DFT results

We ran SG4 on a (110) slab of monoclinic Ag2Br4Pb (space group C2/m) (4.2 Å film) (remark: doubtful: it includes the strain energy of another functional's geometry) and found that its surface energy per unit area is 0.17 J/m2. We ran r2SCAN+SOC on the (010) surface of Ta3V2Mo3 (space group Immm) (9.0 Å film) (remark: doubtful: it includes the strain energy of another functional's geometry) and found that its surface energy per unit area is 2.79 J/m2. When a (001) slab of orthorhombic GeMgSr (space group Pnma) (16.9 Å film) is calculated with PET-MAD-S 1.6 (machine-learned potential), the surface energy per unit area is 0.79 J/m2. When the (0001) surface of Hf2Se (space group P63/mmc) (12.2 Å film) is calculated with optB86b-vdW (remark: doubtful: it includes the strain energy of another functional's geometry), the surface energy per unit area is 2.69 J/m2. We ran PBEsol on the (10-10) surface of La2Sc (space group R32) (7.1 Å film) and found that its surface energy per unit area is 0.95 J/m2. We ran HSE06 on a (100) slab of orthorhombic Al3PtTi2 (space group Cmmm) (9.5 Å film) (remark: doubtful: it includes the strain energy of another functional's geometry) and found that its surface energy per unit area is 2.10 J/m2. We ran HISS on a (100) slab of monoclinic AgMo5 (space group P2/m) (10.7 Å film) (remark: doubtful: it includes the strain energy of another functional's geometry) and found that its surface energy per unit area is 3.08 J/m2. When a (100) slab of tetragonal MoSi2Ta2 (space group P4/mbm) (9.8 Å film) is calculated with HSE03 (remark: doubtful: it includes the strain energy of another functional's geometry), the surface energy per unit area is 2.58 J/m2. When a (110) slab of tetragonal Ag3AlAu4 (space group P4/mmm) (4.2 Å film) is calculated with PET-OMat-S (machine-learned potential), the surface energy per unit area is 0.82 J/m2. When the (100) surface of Cs2AgAuCl2Br4 (space group I4/mmm) (7.5 Å film) is calculated with HSE06, the surface energy per unit area is 0.08 J/m2. We ran PBEsol on a (100) slab of orthorhombic N4Nb2VZr (space group Imm2) (4.5 Å film) and found that its surface energy per unit area is 2.73 J/m2. When a (110) slab of tetragonal Ag7Cu3 (space group P4mm) (6.0 Å film) is calculated with LDA (remark: doubtful: it includes the strain energy of another functional's geometry), the surface energy per unit area is 1.41 J/m2.